Simulation summary

Task: estimate the rigid-ion Morse (force field) result for the (0001) surface plane of ilmenite-type CaSnO3 (10.2 Å thick film).
Answer: surface energy γ 1.00 J m-2

In experiments on the (001) surface of NaCl (Fm-3m), the surface energy is 0.3 J/m² ((001) face, extrapolated to 0 K, cleavage or contact angle).
Task: estimate the vdW-DF-cx result for the (0 0 1) surface plane of NaCl (14.0 Å thick film).
Answer: surface energy γ 0.30 J m-2

Q: What does PET-MAD-S 1.6 (machine-learned potential) give for the (1 0 0) surface plane of tetragonal Co2NiSi6 (space group I4/mmm) (5.6 Å thick film)?
A: The surface energy γ is 1.78 J m-2.

Task: estimate the GGA-PBE result for the (110) surface of rock-salt PbSe (space group Fm-3m) (17.6 Å film).
Answer: surface energy γ 0.30 J m-2